Simulation summary

Crystal & Space group & Functional & ρλ along the c-axis [10⁻¹⁶ Ω m²] \\
\hline
Ta2AuSi & P4/mmm & DFT (r2SCAN) & 18.84 \\